Calculated properties

## elpasolite Rb2NaCrF6(110) slab, 11.9 Å thick
HISS results
magnetic moment: 0.3 μB per atom

## rhombohedral TiTaCN(11-20) slab (space group R3m, no. 160), 7.7 Å thick
HSE06 results
work function: 3.5 eV

## tetragonal SrCaSb (space group I4/mmm, no. 139), antimony-site lead, 1-in-10 replacement
r2SCAN+rVV10 results
net spin moment of the cell: 1 μB
largest spin moment on one atom: 0.031 μB

## Nb4VRu (space group P4/mmm)
PET-OMat-S (machine-learned potential) results
bulk modulus: 191 GPa

## Au5Cu (space group P4/mmm), (110) surface, 4.0 Å film
EAM (force field) results
surface energy: 1.5 J/m²

## K2NiF4-type calcium orthosilicate, calcium-site erbium, 1-in-10 replacement
PBEsol results
net spin moment of the cell: 2.031 μB
largest spin moment on one atom: 2.198 μB

## Mg4Pt2Ga3, (100) film, about 14 Å thick (on the ordered crystal's own axes), with Al for the outermost Mg
r²SCAN results
density of states within about 0.2 eV of the Fermi level: 0.306 states/eV per atom

## Sr2Ir3PtGa4 (space group P-4m2), neutral Pt interstitial, 30-atom cell
r²SCAN results
largest shift of a host atom: 0.499 Å